First-principles data

r2SCAN meta-GGA gives C2 N5 Nb7 (space group Immm) a volume of 10.9 Å³/atom.